Computed values

With r2SCAN meta-GGA, we obtain for Cu substituting for Pd in SrMgPdAg (space group R3m) (1 in 8) a ΔE_sub of 1.22 eV. Calculations on Lu_Hf (15-fold site) in Pd4TiHf2As4 (space group P1) (1 of 6 replaced) with optB88-vdW (remark: doubtful: it includes the strain energy of another functional's geometry) yield a ΔE_sub of -0.46 eV. Calculations on neutral v_Ga (site 1 of 2) in AlGa3P2As2 (space group Fmm2) (32-atom simulation cell, with respect to the elemental phases) with optB88-vdW (remark: doubtful: it includes the strain energy of another functional's geometry) yield a formation energy of 3.48 eV. Calculations on In_Ga in Al3Ga2Mg2 (space group C2/m) (1 of 8 replaced) with DFT-LDA yield a DOS near EF (about ±0.4 eV) of 0.318 states/eV per atom.